First-principles data

Ti2CuAl (space group P4/mmm)
functional: DFT-PBEsol
elastic stiffness c33: 182.8 GPa
elastic stiffness c44: 106.4 GPa
directionally averaged bare plasma frequency: 3.772 eV
free-carrier plasma energy in the ab plane: 4.092 eV
ħω_p,c: 3.032 eV
mean ρ0 × λ over crystal directions: 11.88 10⁻¹⁶ Ω m²